Computed values

Y$_2$CI$_2$ (space group P$\bar{3}$m1, trigonal), two-dimensional (2D) nanosheet, 3 layers thick by HSE06+D3 => average nearest-neighbour interatomic distance 2.779 Å, thickness excluding van der Waals radii 28.24 Å, average spacing between neighboring layers 10.66 Å
CaFe$_2$SiP (space group I4mm, tetragonal) by HSE => N(E) within ~0.4 eV of E$_F$ 0.495 states/eV per atom
VOCl (space group Pmmn, orthorhombic), two-dimensional (2D) nanosheet, 2 layers thick by r2SCAN+rVV10 => net magnetic moment μ 0.7 Bohr magnetons per atom
Mn5Fe2Ni3 (space group Cmmm), (110) surface, 4.6 Å film by r²SCAN (remark: doubtful: this method may have relaxed the cell to another structure than the given one) => E$_{surf}$ 2.3 J m-2
Ti$_3$Ru (space group P4/mmm, tetragonal) by r2SCAN-L => N(E) within ~0.2 eV of E$_F$ 1.263 states/eV per atom, Fermi-surface average of v$_F$ 2.714 10⁵ m/s
Ta$_2$CrC$_3$ (space group P$\bar{3}$m1, trigonal), $\mathrm{Nb_{Cr}}$, substitution level 1/8 by r2SCAN+rVV10 => N(E) within ~0.4 eV of E$_F$ 0.274 states/eV per atom, spin polarization near the Fermi level 0.21 %, total magnetic moment per cell 16.52 μB, maximum atom-resolved spin moment 2.363 μB
Hf$_3$RuPd$_2$ (space group P4/mmm, tetragonal) by PET-OMat-S (machine-learned potential) => ΔH$_f$ -0.7 eV atom⁻¹
LaRuFeSi$_2$(100) (space group I$\bar{4}$m2, tetragonal), 4.1 Å thick by vdW-DF-cx (remark: doubtful: it includes the strain energy of another functional's geometry) => E$_{surf}$ 2.2 J m-2
Li3Ba3SbBi2 (space group P-62m) by WC => electron band mass 0.24 m_e
FrCsMn$_2$Br$_6$ (space group P$\bar{6}$m2, hexagonal) by GGA-PBEsol (remark: not the ground state) => polycrystalline shear modulus in the Voigt-Reuss-Hill approximation 6.61 GPa, polycrystalline Young's modulus (Hill) 17.32 GPa, maximum phonon frequency at Γ (simulation cell) 222.1 cm⁻¹, maximum atom-resolved spin moment 4.370 μB, magnetocrystalline anisotropy energy (positive for an easy axis) -0.025 meV atom⁻¹, magnetocrystalline anisotropy constant K (K > 0 for an easy axis) -0.127 MJ/m³
TiSbSe$_4$, $\mathrm{v_{Sb}}^{×}$ in a sheet, calculated in a cell of 36 atoms by vdW-DF3-opt1 => N(E) within ~0.4 eV of E$_F$ 0.334 states/eV per atom
Sc4InGeC2 (space group P-6m2) by GGA-PBEsol => average volume per atom 17 Å3/atom